{"compound": "Ba2CaTi3O9", "space_group": "Amm2", "system": "+1.5% biaxial strain in the (001) plane", "method": "DFT-PBEsol", "calculated band gap [eV]": 2.2}